First-principles data

bare (-111) surface of monoclinic HfO2, F atom (bonded to Hf of the surface) of reacted XeF2 (split into Xe (on Hf) and 2 × F (on Hf)), adsorbed at an areal density of 0.76/nm² by r²SCAN ΔSCF on r²SCAN+rVV10 geometries (remark: not checked against measurements; other products may be lower) -> core-level F 1s binding-energy shift (relative to F bonded to Xe in gaseous XeF2) -2.45 eV, initial-state part of the F 1s shift (relative to F bonded to Xe in gaseous XeF2) -1.57 eV, final-state (screening) part of the F 1s shift (relative to F bonded to Xe in gaseous XeF2) -0.88 eV
amorphous-phase InGaZnO4, In atom (neighbours O at 2.11, 2.16, 2.22 and 2.27 Å; nearest metal In at 3.14 Å; 2.07 Å from the defect) with the most spin in its sphere at an O vacancy (charge +1; the missing O was bonded to 2 In and 2 Zn; nearest metals In at 2.1 Å, Zn at 2.4 Å, In at 2.4 Å, Zn at 2.8 Å and Zn at 3.8 Å) by HSE06 on r²SCAN geometries (remark: not checked against measurements; a learned potential made the glass; it may ionize in a larger cell; this method's Ga and In couplings were 30 to 70% too small in two measured radicals; the isotropic part lacks core polarization; this form is never the stable one in HSE06) -> isotropic ¹¹⁵In hyperfine coupling 4913 MHz, principal ¹¹⁵In hyperfine value (smallest in size) 4862 MHz, principal ¹¹⁵In hyperfine value (middle in size) 4866 MHz, principal ¹¹⁵In hyperfine value (largest in size) 5011 MHz